{"compound": "SiTeS", "space_group": "C2/m", "method": "r²SCAN", "remark": "with spin-orbit coupling", "ΔE vs. competing phases [meV atom⁻¹]": 31}
{"compound": "CaNiGa2", "space_group": "Cmcm", "method": "r²SCAN", "line resistivity at 8 nm linewidth and 300 K (square cross-section, r2SCAN with any spin-orbit coupling correction) [μΩ-cm]": 22.6, "Drude transport lifetime τtr at T = 300 K [fs]": 10.9, "ρph(77 K) from Ziman's formula (r2SCAN, with any SOC correction) [μΩ-cm]": 3.00, "plasma energy ħω_p (r2SCAN) [eV]": 5.03, "r2SCAN phonon-limited temperature coefficient of resistivity α at 300 K with any correction for spin-orbit coupling [% per K]": 0.357, "ratio of worst-direction to best-direction resistivity in r2SCAN, after any SOC correction": 2.53}
{"compound": "GaAl2N3", "space_group": "Cm", "method": "Boltzmann equation in r2SCAN", "coherence fraction κC/(κP + κC) at 300 K from r2SCAN BTE calculations [%]": 0.00, "κL anisotropy (max/min) at 300 K from the r²SCAN phonon BTE": 1.48, "r2SCAN BTE phonon thermal conductivity κph in the direction of poorest heat conduction at 300 K [W/(m·K)]": 105.78, "r2SCAN Boltzmann-equation mean phonon linewidth relative to frequency at 300 K [%]": 0.30, "average lattice thermal conductivity at 300 K (r2SCAN) [W/(m·K)]": 129.26}
{"compound": "Sb4PSe7", "space_group": "P-3m1", "system": "wavelength: 550, thickness: 10", "method": "r2SCAN, for the best-conducting or the mean polarisation", "remark": "above a zero of ε1 at 0.36 eV that is too damped to count", "lowest plasmon energy for the electric field along the most conductive direction or averaged over directions [eV]": 18.23}
{"compound": "YAsTe", "space_group": "Pnma", "method": "G0W0 with spin-orbit coupling", "calculated bandgap [eV]": 0.5}
{"compound": "Al2S3", "space_group": "R-3c", "method": "r²SCAN", "lattice contribution to the thermal conductivity along a at 300 K (Boltzmann transport, r2SCAN functional) [W/(m·K)]": 9.37, "component of the lattice thermal conductivity tensor along b at 300 K (DFT-r2SCAN, BTE) [W/(m·K)]": 9.37, "κL,c(300 K) from DFT (r2SCAN) + phonon BTE [W/(m·K)]": 12.79, "phonon mean-free-path at a normalised accumulated thermal conductivity of 0.5 at 300 K (Peierls–Boltzmann equation, r²SCAN) [nm]": 22.9, "isotopically pure average lattice thermal conductivity at 300 K (r2SCAN, BTE) [W/(m·K)]": 10.59, "four-phonon (4ph) share of scattering among the phonons responsible for heat transport at 300 K from the Peierls–Boltzmann equation in r2SCAN [%]": 5.3}
{"compound": "ordered Y2Se0.5S2.5", "space_group": "C2/m", "method": "TASK", "calculated TASK band gap indirectness (E_dir − Eg) [eV]": 0.00}
{"compound": "CoNi4H", "space_group": "R-3m", "method": "r²SCAN", "mean atomic volume [Å³ per atom]": 9}
{"compound": "Mn2Co", "space_group": "Cmcm", "system": "(111) slab", "method": "r²SCAN", "γ_surf [J m-2]": 2.3}
{"compound": "Y3MnNi8", "space_group": "R3m", "method": "r²SCAN", "net spin moment [Bohr magnetons per atom]": 0.5}
{"compound": "LiCaPb", "space_group": "P-6m2", "method": "r²SCAN", "net spin moment [Bohr magnetons per atom]": 0.0}
{"compound": "Ca2VCl6", "space_group": "C2/m", "system": "temperature: 300", "method": "Boltzmann equation in PET-OMat, on a structure that the potential relaxed and DFT didn't", "remark": "without scattering by spins", "orientationally averaged κph at T = 300 K from the BTE with MLIP force constants [W/(m·K)]": 3.80, "largest eigenvalue of the κl tensor at 300 K (MLIP + BTE) [W/(m·K)]": 6.11, "direction-averaged LTC in the isotopically pure limit at 300 K (MLP-based phonon BTE) [W/(m·K)]": 3.84}